First-principles data

HSE06 on r2SCAN geometries run on In-Zn-O in the amorphous phase (In:Zn at. ratio 1:1), metal with a share of the trapped electrons at an O vacancy (charge 0) (remark: such values missed their lab check; a learned potential made the glass; some sites may ionize in a larger cell; some sites aren't minima in HSE06; some sites include a lasting rearrangement of the glass) finished: size of the quadrupole coupling C_Q of ⁶⁷Zn (mean over 8 sites where that is Zn) = 29.5 MHz, size of the quadrupole coupling C_Q of ⁶⁷Zn (lowest of 8 sites where that is Zn) = 4.1 MHz, size of the quadrupole coupling C_Q of ⁶⁷Zn (highest of 8 sites where that is Zn) = 56.1 MHz, scatter (1σ) of the size of the quadrupole coupling C_Q of ⁶⁷Zn (over 8 sites where that is Zn) = 17.3 MHz
DFT (r2SCAN) run on InGaZnO4 quenched into the amorphous state at 270 K ps⁻¹, metal with a share of the trapped electrons at an O vacancy (charge 0) (remark: such values missed their lab check; a learned potential made the glass; some sites aren't minima in HSE06; some sites include a lasting rearrangement of the glass) finished: size of the quadrupole coupling C_Q of ⁶⁷Zn (mean over 11 sites where that is Zn) = 25.1 MHz, size of the quadrupole coupling C_Q of ⁶⁷Zn (lowest of 11 sites where that is Zn) = 9.9 MHz, size of the quadrupole coupling C_Q of ⁶⁷Zn (highest of 11 sites where that is Zn) = 46.6 MHz, scatter (1σ) of the size of the quadrupole coupling C_Q of ⁶⁷Zn (over 11 sites where that is Zn) = 12.5 MHz
LAK on r2SCAN geometries run on In-Zn-O in the amorphous phase (In:Zn at. ratio 1:3), nearest metal to an H on metal at an O vacancy holding two H (charge 0) (remark: such values missed their lab check; a learned potential made the glass; some sites include a lasting rearrangement of the glass) finished: size of the quadrupole coupling C_Q of ⁶⁷Zn (mean over 7 sites where that is Zn) = 20.1 MHz, size of the quadrupole coupling C_Q of ⁶⁷Zn (lowest of 7 sites where that is Zn) = 14.4 MHz, size of the quadrupole coupling C_Q of ⁶⁷Zn (highest of 7 sites where that is Zn) = 31.0 MHz, scatter (1σ) of the size of the quadrupole coupling C_Q of ⁶⁷Zn (over 7 sites where that is Zn) = 5.3 MHz
HSE06 on r2SCAN geometries run on amorphous In-Ga-Zn-O (In:Ga:Zn = 5:1:6), metal atom (of those within 4 Å) whose 1s level changes most at an O vacancy (charge +2) (remark: such values missed their lab check; a learned potential made the glass; some sites include a lasting rearrangement of the glass) finished: size of the quadrupole coupling C_Q of ⁶⁷Zn (mean over 8 sites where that is Zn) = 31.5 MHz, size of the quadrupole coupling C_Q of ⁶⁷Zn (lowest of 8 sites where that is Zn) = 16.2 MHz, size of the quadrupole coupling C_Q of ⁶⁷Zn (highest of 8 sites where that is Zn) = 52.0 MHz, scatter (1σ) of the size of the quadrupole coupling C_Q of ⁶⁷Zn (over 8 sites where that is Zn) = 14.2 MHz